Within r²SCAN, Ba₂LuAg₅S₆ (C2/m) is found to have an occupied Lu 4f band centre relative to the VBM of -4.78 eV, a n(S 3p) per atom summed over filled states of 5.1 and an occupied S 3p band centre relative to the VBM of -2.69 eV.
CsRb2YCl6 (P21/c) was studied in r²SCAN+rVV10, where its occupied Cl 3p band centre relative to the VBM equals -0.84 eV.
Within r²SCAN+rVV10, K₂Hg₂HfI₆ (C2/m) is found to have an occupied I 5p band centre relative to the VBM of -2.25 eV.
BaSn2Te3 (Pmc21) was studied in r²SCAN+rVV10, where its occupied Te 5s band centre relative to the VBM equals -10.92 eV, its n(Te 5p) per atom summed over filled states equals 4.6 and its occupied Te 5p band centre relative to the VBM equals -2.29 eV.